{"formula": "α-Al2O3(0001) (hydroxylated, bridging OH: 15.3 nm⁻²)", "case": "band of the Si-O stretch of O bonded to two Al and Si (mixed with the skeletal bend at Si bonded to three C and O; one mode per cell) at the reacting site after the step O-H* + SiMe3Cl → O-SiMe3* + HCl, 1.4 nm² cell", "xc": "r2SCAN+rVV10", "remark": "the product may have lower forms", "weight of the assigned motion in the band [%]": 44}
{"formula": "bare ruthenium (0001) substrate", "case": "band of the C-O stretch of CO bonded to Ni (one mode per cell) at the reacting site after the step Ni(CO)4 → Ni(CO)3* + CO*, 1.0 nm² cell", "xc": "r2SCAN+rVV10", "remark": "such values missed their lab check in r2SCAN+rVV10; the product may have lower forms", "ω_harm [1/cm]": 2105}